According to DFT-r2SCAN, a Si dangling bond back-bonded to three O atoms near the Si(001)/SiO₂ interface, model 2 (2.6 Å into the amorphous SiO2 from interface 1, total charge 0, reaction: Si-H + HF → Si-F + H2) (remark: one path at one site in one model; not checked against measurements) has a forward barrier of 1.52 eV, a reverse barrier of 2.78 eV and a reaction energy (final less initial state) of -1.27 eV.
According to DFT-HSE06, a dangling bond of Si3≡C• type near the Al₂O₃/4H-SiC(0001) interface (0.9 Å into the 4H-SiC from interface 2, the C face, (000-1), of 4H-SiC against Al2O3, total charge +1, reaction: among the atoms of C-H + H in a bond of the channel, a step that breaks C-Si, C-H and Al-H and forms C-H and C-Al) (remark: one path at one site in one model; a more direct path may be much lower; the reactants have a lower arrangement; this method missed its lab check) has a forward barrier of 1.62 eV.